DFT results

Crystal & Space group & Functional & Result \\
\hline
BiRhO$_{3}$ & I4/m & r²SCAN & total magnetic moment per atom 0.0 μB per atom \\
BaSr$_{2}$Nb$_{6}$F$_{20}$ & P2$_{1}$/m & DD-r²SCANH with spin-orbit coupling & theoretical band gap 3.5 eV \\
InGaSb2 & Pna21 & HSE06 & total magnetic moment per atom 0.0 μB per atom \\
Hf2Te & P4/nmm & r²SCAN+D3 & theoretical density 11.05 g cm⁻³; decomposition energy ΔE$_{d}$ (compound minus competing phases) 15 meV/atom; DOS at the Fermi level 0.57 per eV per atom \\